DFT results

DFT-PBEsol predicts that the band of the O-H stretch of OH bonded to Hf (the higher in wavenumber of 2 such; one mode per cell) at the reacting site before the step O-HfCl(OH)2* + H2O → O-Hf(OH)3* + HCl (earlier: HfCl4 binds at O-H and loses Cl as HCl, then H2O replaces the grafted group's Cl with OH, releasing HCl (twice)) on α-cristobalite SiO2(101) with 4.9 single silanols per nm² (1.6 nm² cell) (remark: not checked against measurements) has an infrared intensity (per cell, field normal to the surface) of 7.4 km/mol.